Calculated properties

At the r2SCAN level, SnHgK2 [Cmcm, No. 63] shows a computed band gap Eg of 0.14 eV.

According to HSE06, CdZnSi2P4 [I-4] has a computed band gap Eg of 2.12 eV.

At the HSE06 level, Ga2Se3 [Cmc21, No. 36] shows a computed band gap Eg of 1.14 eV. Measurements on Ga2Se3 (phase not stated) find a band gap of 2.0 eV.

At the HSE06 level, Ga3Zn2N4 [Pbam, No. 55] shows a computed band gap Eg of 1.23 eV.

At the HSE06 level, CuLiAs3P [P21, No. 4] shows a computed band gap Eg of 1.16 eV.

At the HSE06 level, ZnAlAsSe [R3m] shows a computed band gap Eg of 2.47 eV.

At the r2SCAN level, Au2Na3 [P42/mnm, No. 136] shows a computed band gap Eg of 0.00 eV.

According to HSE06, WTeSe [P-3m1, No. 164] has a computed band gap Eg of 1.11 eV.

At the HSE06 level, half-Heusler HfIrSb [F-43m] shows a computed band gap Eg of 1.66 eV.

At the r2SCANh level, In2Po2O7 [Fd-3m] shows a computed band gap Eg of 2.89 eV.

According to r2SCAN, Nb3C4 [Pm-3m, No. 221] has a computed band gap Eg of 0.00 eV.

At the HSE06 level, VBa3KAs4 [P-43n, No. 218] shows a computed band gap Eg of 1.34 eV.

At the r2SCAN level, AcP [P63/mmc, No. 194] shows a computed band gap Eg of 0.44 eV.

At the r2SCAN+rVV10 level, HfEr2S5 [Pnma, No. 62] (remark: 4f levels left out) shows a computed band gap Eg of 1.54 eV.

According to G0W0 with spin-orbit coupling, NbBiRb2O6 [Fm-3m, No. 225] has a computed band gap Eg of 1.91 eV.

At the HSE06 level, InAlTe2 [R3m] shows a computed band gap Eg of 1.49 eV.

According to r2SCAN, HgTl2S2 [P-1, No. 2] has a computed band gap Eg of 1.18 eV.

At the HSE06 level, SnB12Cl12 [R3, No. 146] shows a computed band gap Eg of 3.97 eV.

According to r2SCAN+rVV10, NbTiSrTl5Se8 [P21, No. 4] has a computed band gap Eg of 1.94 eV.

At the r2SCAN level, BiAu2Ag4 [Cmcm, No. 63] shows a computed band gap Eg of 0.00 eV.

According to DD-r2SCANH with spin-orbit coupling, RbSi3As3 [Pmn21, No. 31] has a computed band gap Eg of 1.64 eV.

According to r2SCAN+rVV10, InK2RbAs2 [Pbcm, No. 57] has a computed band gap Eg of 0.95 eV.

At the an optimally tuned hybrid with spin-orbit coupling level, Al2CdSiN4 [Pmn21, No. 31] shows a computed band gap Eg of 4.30 eV.

According to PBEsol, Zn3Ag6PdRhRu4Ge2Si [P4mm, No. 99] has a computed band gap Eg of 0.00 eV.